DFT results

PBEsol run on KRbAgAlF6 (No. 216) finished: mean electronic relative permittivity = 2.317, long-wavelength refractive index (mean over directions) = 1.522, birefringence (extraordinary less ordinary index) = 0.000
r2SCAN run on ScCu2GaO4 (No. 164), gallium-site cadmium, on 1 of 4 sublattice sites finished: substitution energy = 2.43 eV
r2SCAN run on W2MoCrN4 (Cm), neutral W vacancy (site 2 of 2), 24-atom cell, from the pure elements (remark: doubtful: it includes the strain energy of another functional's geometry) finished: formation energy = -1.28 eV
PBE run on B1 HfN, nitrogen-site oxygen, on 1 of 16 sublattice sites finished: density of states within about 0.4 eV of the Fermi level = 0.300 states/eV per atom
PBEsol run on KLaRuO4 (No. 107), +3% biaxial strain in the (001) plane finished: density of states within about 0.4 eV of the Fermi level = 0.679 states/eV per atom
PBE run on WMoSi4 (No. 65) finished: shear modulus (Hill average) = 183.9 GPa, Young's modulus (Hill average) = 427.0 GPa
PBE run on TaNbC2 (P-6m2), neutral Nb-on-Ta antisite, 36-atom cell, from the pure elements finished: formation energy = 0.05 eV
PBEsol run on (0 1 0)-oriented PdPt5Ge3 surface (No. 38), slab thickness = 5.8 Å finished: mean distance to the nearest neighbour = 2.466 Å, distance between the film's outermost nuclei = 4.068 Å, shortest distance between two atoms = 2.447 Å